EtI adsorbed on hydroxylated α-Al2O3(0001), with 15.3 bridging OH per nm², 0.73 intact molecules per nm²; r²SCAN+rVV10; d$_{min}$(H···I) for O-H···I hydrogen bonds donated by the surface 2.71 Å; largest Δr(I–C) upon adsorption 0.010 Å; largest Δr(C–H) upon adsorption 0.009 Å; largest change in carbon-carbon bond length on adsorption 0.000 Å
4H-SiC(0001), with one H on each top Si atom, band of the rock of CH3 bonded to Si (the highest in wavenumber of 3 such; 3 modes per cell) at the reacting site after the step Si-H* + SiMe3(NMe2) → Si-SiMe3* + HNMe2, 1.0 nm² cell; r²SCAN+rVV10 (remark: the product may have lower forms); lowest harmonic normal-mode frequency within the band 851 cm⁻¹; highest harmonic frequency in the band 865 cm⁻¹; vibrational wavenumber (harmonic, probing field normal to the surface) 865 cm⁻¹; harmonic vibrational frequency (E ∥ surface) 852 cm⁻¹